Simulation summary

fluorine incorporated interstitially at the coincidence phase boundary between (110)-oriented tetragonal WSi₂ and Si-terminated, (111)-oriented cubic (3C) SiC, 0.71 nm² of interface per solute atom, surface cell ratio 4:9, relative rotation 0.2°, residual SiC strain -1.7% / -2.5%
functional: r²SCAN
remark: not checked against measurements; an idealized interface, with no sites tried inside the SiC
lowest segregation energy relative to an interstitial site in bulk WSi₂ (negative = favored): -5.00 eV

C incorporated interstitially at the interface of a commensurate heterostructure of tetragonal WSi₂(110) and Ta-terminated WC-type TaN(0001), most stable interstitial site, one solute atom per 0.71 nm², matched at 4:9 surface cells, rotated by 0.2°, TaN strained by 3.1% and 2.3%
functional: r²SCAN
remark: not checked against measurements; an idealized interface, with no sites tried inside the TaN
segregation energy referenced to an interstitial site in bulk WSi₂ (negative values favor segregation): -4.56 eV

B interstitial at the (112)[11̄0] symmetric tilt GB in C11b WSi₂, areal solute density 1/0.82 nm⁻²
functional: RPBE
remark: not checked against measurements
lowest segregation energy relative to an interstitial site in bulk WSi₂ (negative = favored): -2.15 eV

interstitial B at the coincidence interface of tetragonal WSi₂(110) with Ti-terminated TiN(111), 0.71 nm² of interface per solute atom, surface cell ratio 4:9, relative rotation 0.2°, residual TiN strain 1.2% / 0.4%
functional: GGA-PBEsol
remark: not checked against measurements; an idealized interface, with no sites tried inside the TiN
lowest segregation energy relative to an interstitial site in bulk WSi₂ (negative = favored): -2.43 eV